- LiNdGeO4 (Pbcn, #60): r²SCAN electrons per atom (filled shells, Nd 5d) 1.2, band centre from the valence band top (filled shells, Nd 5d) -2.49 eV, electrons per atom (filled shells, Ge 4s) 0.6, band centre from the valence band top (filled shells, Ge 4s) -6.41 eV, electrons per atom (filled shells, Ge 4p) 1.0, band centre from the valence band top (filled shells, Ge 4p) -3.64 eV
- ICl (P21/c, #14): r2SCAN+rVV10 electrons per atom (filled shells, I 5p) 4.7, band centre from the valence band top (filled shells, I 5p) -2.20 eV, electrons per atom (filled shells, Cl 3p) 5.3, band centre from the valence band top (filled shells, Cl 3p) -2.53 eV